Computed values

orthorhombic Cu3Ni2Ba [#63] by DFT-r2SCAN -> ratio of the second-greatest to the greatest of the three principal plasma energies 0.88, share of sunlight that a flat surface absorbs 42 %, transmittance of daylight through a film 200 nm thick 0.00 %, plasmonic quality −ε1/ε2 at 555 nm 0.20, reflectance at 555 nm 55 %, contrast of the reflectance between polarisations at 555 nm 8 points
monoclinic ErNa2KI6 [#5] by DFT-HSE06 (remark: 4f levels left out) -> calculated band gap 4.36 eV
hexagonal Ga6La2Sr [#191], spin-orbit: if heavy by linear response in r2SCAN -> electron-phonon coupling λ 0.41
L21 InCu2Tb by r2SCAN+rVV10 -> shear modulus 47 GPa, Young's modulus 122 GPa
Cu2MnSiS4 [Pmn21] by DFT-r2SCAN -> free path beyond which half of the heat is carried at 300 K by the Boltzmann equation in r2SCAN 115.7 nm, share of the heat-carrying phonons' scattering that is by four-phonon collisions at 300 K by the Boltzmann equation in r2SCAN 12.7 %
RbLiCdSe2 [I-4m2] by DFT-r2SCAN -> net magnetic moment 0.00 μB per atom
(111) CsCl-type PdCa surface [#221] by DFT-r2SCAN -> surface energy 0.90 J/m²
CdI2-type hafnium disulfide by an independent-particle absorption spectrum (r2SCAN, shifted to HSE06's gap) -> calculated height of the onset of absorption above the band gap 0.97 eV, birefringence at 589 nm 0.490, refractive index at 589 nm 3.07 [measured: refractive index 2.49]
orthorhombic Co3TaSc2 [#65] by DFT-r2SCAN -> ratio of the second-greatest to the greatest of the three principal plasma energies 0.85, share of sunlight that a flat surface absorbs 50 %, transmittance of daylight through a film 10 nm thick 22 %, plasmonic quality −ε1/ε2 at 633 nm 0.00, reflectance at 633 nm 45 %, contrast of the reflectance between polarisations at 633 nm 0 points
rhombohedral IrSc6O12 [#148] by DFT-r2SCAN -> lowest optical vibration at Γ 144 cm⁻¹
KFe2As2 [I4/mmm] by DFT-r2SCAN -> net magnetic moment 0.00 μB per atom
tetragonal ZnCaF4 [#88] by DFT-r2SCAN -> density 3.97 g/cm³, energy above competing phases 13 meV/atom, cohesive energy 4.58 eV/atom
Sr2Cd6In [Cmcm] by DFT-r2SCAN -> formation energy -0.30 eV per atom
trigonal Bi3BaK2O9 [#164] by DFT-r2SCAN -> formation energy -1.53 eV per atom
Sr2PrInSe5 [Cmc21] by r2SCAN+rVV10 -> formation energy -1.86 eV per atom
(100) orthorhombic Cu2SiS3 surface [#36] by r2SCAN+rVV10 -> ionization potential 5.29 eV